rev-vdW-DF2 with HSE06 band edges predicts that interstitial Mo in tetragonal BaTiO3 (P4mm) (with the pure elements as reservoirs) (remark: the perfect host is probably unstable at 0 K; a lower state may be missing; an unsure finite-size correction; not checked against measurements) has a defect formation energy at mid-gap of 2.41 eV and a thermodynamically stable charge state at EF = E_VBM + Eg/2 of 6 e.
r2SCAN with HSE06 band edges gives an interstitial titanium atom (Ti_i) in α-Ga2O3 (μi = μi(pure element) for every species) (remark: a lower state may be missing; the guest may have taken a host atom's site; an unsure finite-size correction; not checked against measurements) a defect formation energy at mid-gap of -3.51 eV and a thermodynamically stable charge state at EF = E_VBM + Eg/2 of 4 e.
HSE predicts that phosphorus on the germanium site (PGe) in zinc blende GeSi (F-43m) (μi = μi(pure element) for every species) (remark: not checked against measurements) has a defect formation energy at mid-gap of 0.21 eV, a thermodynamically stable charge state at EF = E_VBM + Eg/2 of 1 e and a formation energy in the +1 charge state with the Fermi level at the valence band maximum of -0.34 eV.
rev-vdW-DF2 with HSE06 band edges predicts that an interstitial hydrogen atom (H_i) in Aurivillius-phase SrBi2Ta2O9 (Cmc21) (μi = μi(pure element) for every species) (remark: a lower state may be missing; not checked against measurements) has a defect formation energy at mid-gap of -0.84 eV and a thermodynamically stable charge state at EF = E_VBM + Eg/2 of 1 e.